First-principles data

Crystal; Case; Functional; Remark; Result
a-SiO2 (4.1 OH/nm²); "reaction O-H* + Hf(NEtMe)4 → O-Hf(NEtMe)3* + HNEtMe (Hf(NEtMe)4 = tetrakis(ethylmethylamido)hafnium) at a full inhibitor layer of (dimethylamino)trimethylsilane (bound by SiMe3(NMe2) + H* → SiC3H9* + C2H7N; 2.8 per nm²), in-plane cell area 1.45 nm², pressure of the gas 10 Pa"; transition-state theory on HSE06-D3(BJ)//r2SCAN+rVV10; "not checked against measurements; an unconfirmed saddle; one patch of a glass that a learned potential made; the slab has a lower form; with estimated vibrations"; "Arrhenius activation energy of the reaction from the adsorbed state (250 °C) 2.01 eV; log10 of the rate constant of the reaction from the adsorbed state in s⁻¹ (250 °C) -10.7; log10 of the reverse rate constant in s⁻¹ (250 °C) 6.9; log10 of the reaction probability per collision (250 °C) -24.8"
clean Ru(0001); "reaction HfCl4 → HfCl3* + Cl* at a full inhibitor layer of 3-hexyne (bound by hexyne → C6H9* + ½ H2; 3.2 per nm²), less one molecule per cell,, in-plane cell area 1.57 nm², pressure of the gas 10 Pa"; transition-state theory on optB88-vdW//r2SCAN+rVV10; "not checked against measurements; from a constrained structure, not a true saddle; the top may be a constrained point on the way into the layer; with estimated vibrations"; "Arrhenius activation energy of the reaction from the adsorbed state (250 °C) 0.38 eV; log10 of the rate constant of the reaction from the adsorbed state in s⁻¹ (250 °C) 9.3; log10 of the reverse rate constant in s⁻¹ (250 °C) 5.3; log10 of the forward rate per site in s⁻¹, ignoring the reverse reaction (250 °C) 0.9"
a-Si3N4 with 4.3 NH2/nm² and 4.3 NH/nm²; "reaction N-H* + MoO2Cl2 → N-MoO2Cl* + HCl at a full inhibitor layer of butanoic acid (bound by nPrCOOH + NH2* → C4H7O2* + NH3; 4.3 per nm²), in-plane cell area 1.16 nm², pressure of the gas 10 Pa"; transition-state theory on optB88-vdW//r2SCAN+rVV10; "not checked against measurements; its edge-sharing tetrahedra may be unusually reactive; one patch of a glass that a learned potential made; the slab has a lower form; with estimated vibrations"; "Arrhenius activation energy of the reaction from the adsorbed state (400 °C) 1.51 eV; log10 of the rate constant of the reaction from the adsorbed state in s⁻¹ (400 °C) 1.9; log10 of the reverse rate constant in s⁻¹ (400 °C) 7.4; Arrhenius activation energy of desorption of the gaseous product (400 °C) 0.50 eV; log10 of the rate constant of desorption of the gaseous product in s⁻¹ (400 °C) 11.6; log10 of the reaction probability per collision (400 °C) -8.3"
a-Al2O3 (7.2 OH/nm²); reaction O-H* + MoO2Br2 → O-MoO2Br* + HBr, in-plane cell area 1.11 nm², pressure of the gas 10 Pa; transition-state theory on r2SCAN+rVV10; "this method missed its lab check on sticking probabilities; includes a surface proton's move; one patch of a glass that a learned potential made; other bonds change too; the slab has a lower form"; "Arrhenius activation energy of the reaction from the adsorbed state (250 °C) 0.58 eV; log10 of the prefactor of the reaction from the adsorbed state in s⁻¹ (250 °C) 13.3; log10 of the rate constant of the reaction from the adsorbed state in s⁻¹ (250 °C) 7.7"